Computed values

Rh<sub>2</sub>YSr (P4/mmm) | r²SCAN | formation enthalpy -0.5 eV per atom
Sc<sub>5</sub>As<sub>3</sub> (P6<sub>3</sub>/mcm) | r²SCAN | formation enthalpy -1.2 eV per atom
Zr4CoN2 (Cmcm) | r²SCAN | formation enthalpy -1.2 eV per atom
Be<sub>2</sub>PH (Pm) | r²SCAN | formation enthalpy -0.2 eV per atom